DFT-PBE run on Ba₂LaNbO₆ (space group C2/m) finished: elastic-constant Debye temperature T_D = 349.4 K
DFT-PBE run on Ag2Cl (space group P-3m1) finished: elastic-constant Debye temperature T_D = 165.1 K
DFT-PBEsol run on Mg3SSeTe (space group P3m1) finished: elastic-constant Debye temperature T_D = 237.3 K
DFT-PBE run on ordered Mg₀.₅Hg₀.₅Se₀.₅Te₀.₅ (space group Pmm2), using the CdHgSeTe cell parameters finished: elastic-constant Debye temperature T_D = 165.5 K
DFT-PBE run on InYAl₂N₄ (space group P4̄2m) finished: elastic-constant Debye temperature T_D = 482.9 K
PET-OMat-S (machine-learned potential) run on ordered In₀.₆Al₀.₄As₀.₆Sb₀.₄ (space group R3m) finished: elastic-constant Debye temperature T_D = 242.2 K
DFT-PBEsol run on ordered Cd₀.₂₅Zn₀.₇₅S₀.₇₅Se₀.₂₅ (space group P3m1) finished: elastic-constant Debye temperature T_D = 286.8 K
revPBE run on ordered Sc₀.₅In₀.₅N (space group P4̄m2) finished: elastic-constant Debye temperature T_D = 395.9 K
GFN1-xTB (tight binding) run on In₃PAs₂ (space group Imm2) finished: elastic-constant Debye temperature T_D = 199.3 K
DFT-r2SCAN run on rock-salt CrTe finished: elastic-constant Debye temperature T_D = 268.4 K
PET-OMAD-S (machine-learned potential) run on In2GaAlS6 (space group R3), R3 order with 88% unlike pairs finished: elastic-constant Debye temperature T_D = 322.4 K
DFT-PBEsol run on B2 RuGa (space group Pm3̄m) finished: elastic-constant Debye temperature T_D = 436.9 K